{"formula": "MgHg2Be2S5", "sg": "Imm2", "xc": "PET-OMAD-S (machine-learned potential)", "remark": "without LO-TO splitting", "highest-frequency Γ mode without LO–TO splitting [cm⁻¹]": 561}